DFT results

| crystal | space group | system | functional | result | observed |
|---|---|---|---|---|---|
| AlGaNAs | P3m1, #156 | substitutional germanium impurity at the gallium site (Ge_{Ga}), 1-in-9 replacement | PBE | lattice constant a 3.636 Å; lattice constant c 6.029 Å; mean distance from the doped site to its 3 nearest neighbours 2.477 Å; change in volume per atom 1.139 % | - |
| Al4P3As | Cm, #8 | - | PBEsol | shortest distance between two atoms 2.362 Å | - |
| Hf4C3N | Pm-3m | - | r2SCAN | density of states within about 0.4 eV of the Fermi level 0.174 states/eV per atom | - |
| matlockite-type lanthanum oxychloride | - | (100) facet, 10.2 Å thin film | PBE | ionization potential 5.32 eV | - |
| tetragonal zircon BiVO4 | I41/amd | - | PBEsol | lattice constant a 7.303 Å; lattice constant c 6.412 Å; density 6.290 g/cm³; mean distance to the nearest neighbour 1.828 Å; mean distance from V to its 4 nearest neighbours 1.717 Å | a = 7.3, c = 6.457 Å (zircon), density = 6.25 g/cm³ (dreyerite, X-ray) |
| theta-alumina | - | (001) facet, 21.7 Å thin film | LDA | mean distance to the nearest neighbour 1.766 Å; distance between the film's outermost nuclei 20.68 Å; shortest distance between two atoms 1.696 Å | - |
| ZnMgSe2 | P3m1, #156 | (11-20) facet, 6.2 Å thin film | PW91 | electron affinity 3.60 eV | - |
| C38-type manganese aluminum germanide | - | neutral missing germanium atom (v_{Ge}), 24 atoms per supercell | PBEsol | mean outward shift of the defect site's first shell of neighbours -0.087 Å; largest shift of a host atom 0.220 Å | - |
| CdPb3Te4 | R-3m, #166 | (11-20) facet, 9.0 Å thin film | PBEsol | surface energy 0.28 J/m2 | - |
| Ga2La | P6/mmm, #191 | neutral interstitial oxygen atom (O_{i}), 24 atoms per supercell | r2SCAN+D4 | density of states within about 0.4 eV of the Fermi level 0.418 states/eV per atom | - |
| Hg4SeTe3 | Cm, #8 | - | PBE | formation energy -0.16 eV/atom | - |
| GeSiO4 | C222_1, #20 | substitutional antimony impurity at the germanium site (Sb_{Ge}), 1-in-4 replacement | PBEsol | net spin moment of the cell 1 μB; largest spin moment on one atom 0.213 μB | - |